First-principles data

At the LC-ωPBE-D3(BJ)/SMD//B3LYP-D4 level, GeH(SiH3)(OH)–SiH3 + H2O (aqueous Ge–Si cleavage, SiGe cluster model) (3 further explicit waters, in pure water, a second alternative to the lowest path found, direct path with no adduct) (remark: this method missed its lab check; ωB97M-V's barriers for Ge and SiGe are far above those from measured etch rates) shows a Δ‡G at 25 °C (greatest increase from the reactants or any preceding local minimum) of 179.2 kJ/mol.
At the PBE0-D3(BJ)/SMD//B3LYP-D4 level, the combined attack of HF and H3O⁺ on a Si(OSiH3)2(OH)-OSiH3 cluster representing SiO2 with Si–O bond rupture in aqueous medium (3 further explicit waters, etchant at 1 mol/L, its parts already together, associative path) (remark: this method missed its lab check) shows a Δ‡G at 25 °C (greatest increase from the reactants or any preceding local minimum) of 73.9 kJ/mol and a log10(k_Eyring/s⁻¹) per bond at 25 °C with 1 mol/L pre-associated etchant of -0.2.
According to ωB97M-V/SMD//B3LYP-D4, aqueous Si-N bond scission in Si(NHSiH3)(NH2)2-NH2 (a cluster representing silicon nitride) by HF in the presence of H3O⁺ (3 further explicit waters, etchant at 1 mol/L, its parts already together, associative path) (remark: this method missed its lab check; ωB97M-V's Si-N barriers are far below those from measured etch rates) has a Δ‡G at 25 °C (greatest increase from the reactants or any preceding local minimum) of 31.0 kJ/mol and a log10(k_Eyring/s⁻¹) per bond at 25 °C with 1 mol/L pre-associated etchant of 7.4.
According to DLPNO-CCSD(T)/CBS//B3LYP-D4 plus ωB97M-V/SMD solvation, OH⁻ attack on the germanium model cluster GeH2(GeH3)-H in water with cleavage of the Ge–H bond (3 further explicit waters, etchant at 1 mol/L, direct path with no adduct) (remark: this method missed its lab check; rough, as its top isn't a saddle; ωB97M-V's barriers for Ge and SiGe are far above those from measured etch rates) has a Δ‡G at 25 °C (greatest increase from the reactants or any preceding local minimum) of 138.6 kJ/mol and a lg(k/s⁻¹) per bond from Eyring theory at 25 °C and c(etchant) = 1 mol/L of -11.5.
According to r2SCAN-D4/SMD//B3LYP-D4, the aqueous cleavage of the Sn-O bond of Sn(CH3)(OH)2-OSn(OH)2CH3 (a cluster model of a tin-oxo resist) by water (3 further explicit waters, in pure water, hydrolysis) (remark: this method missed its lab check; the metal has fewer neighbors than in many solids, so may react far more easily than its film; the metal may hold too few waters; ωB97M-V's barriers on metals are below measured ones; forms with a further bridge, which can be much lower, were left out) has a Δ‡G at 25 °C (greatest increase from the reactants or any preceding local minimum) of 15.2 kJ/mol and a log10 of the Eyring rate constant per bond (s⁻¹) in pure water at 25 °C of 10.1.
At the ωB97M-V/C-PCM//B3LYP-D4 level, the aqueous cleavage of the Si-C bond of Si(OH)3-C(SiH3)3 (a cluster model of SiC or SiCO) by HF2⁻ (3 further explicit waters, etchant at 1 mol/L, an alternative to the lowest path found, associative path) (remark: this method missed its lab check) shows a Δ‡G at 25 °C (greatest increase from the reactants or any preceding local minimum) of 84.3 kJ/mol.
According to ωB97M-V/C-PCM//B3LYP-D4, the aqueous cleavage of the Si-Si bond of Si(OH)3-SiH3 (a cluster model of silicon) by HF (6 further explicit waters, etchant at 1 mol/L, an alternative to the lowest path found, associative path) (remark: this method missed its lab check) has a Δ‡G at 25 °C (greatest increase from the reactants or any preceding local minimum) of 82.3 kJ/mol.
According to r2SCAN-D4/SMD//B3LYP-D4, the aqueous oxidation of the Si-Si bond of Si(OH)3-SiH3 (a cluster model of silicon) by peracetic acid with HF (3 further explicit waters, etchant at 1 mol/L, its parts already together, multistep oxidation) (remark: this method missed its lab check) has a Δ‡G at 25 °C (greatest increase from the reactants or any preceding local minimum) of 56.4 kJ/mol and a log10(k_Eyring/s⁻¹) per bond at 25 °C with 1 mol/L pre-associated etchant of 2.9.